## N dangling bond (back-bonded to two Si) near the SiO2/Si3N4 interface, at a depth of 5.1 Å in amorphous Si3N4 from interface 1
TASK results
remark: one site in one model; shallow levels aren't counted
energetically favored charge state with the Fermi level at the top of the valence band of amorphous Si3N4: 0.00 e
stable defect charge for the Fermi level at the bottom of the conduction band of amorphous Si3N4: -3 e